Calculated properties

rhombohedral barium metatitanate, Au dopant on a Ti site by r2SCAN -> minimum Au–O interatomic distance in charge state -2 2.15 Å, gold displacement from the lattice site in the -2 charge state 0.09 Å, minimum Au–O interatomic distance in charge state -3 2.21 Å, gold displacement from the lattice site in the -3 charge state 0.05 Å